Be2SnGeP4 (I-4), -1.5% biaxial strain parallel to (001)
functional: DFT-HSE06
calculated smallest direct gap: 1.849 eV
energy relative to the unstrained cell: 4.418 meV/atom
mean in-plane stress, positive in tension: -2.598 GPa

Li2LuBiTe4 (P2/m)
functional: DFT-HSE06
calculated smallest direct gap: 2.041 eV

Ca2PtSe (R-3m)
functional: GW (G0W0@r²SCAN)
calculated smallest direct gap: 1.577 eV

CaPbSe2 (P4/mmm), constrained to the SrPbSe2 lattice
functional: DFT (LDA)
calculated smallest direct gap: 0.592 eV

Ca2MgN2 (C2/m), on the lattice of Ca2MnN2
functional: optB88-vdW
remark: doubtful: the gap is so narrow that the bands may be crossed or inverted
calculated smallest direct gap: 0.227 eV

Mg2AgInTe4 (I-42m)
functional: DD-r²SCANH
calculated smallest direct gap: 2.401 eV

Mg2HfO4 (C2/m)
functional: SCAN
calculated smallest direct gap: 4.390 eV

SnSe2 (tin(IV) selenide) (C222_1)
functional: DD-r²SCANH
calculated smallest direct gap: 2.160 eV
lab value: SnSe2 (CdI2 type, P-3m1): smallest direct gap 1.62 eV (single crystal, 300 K, forbidden direct transitions, optical absorption edge)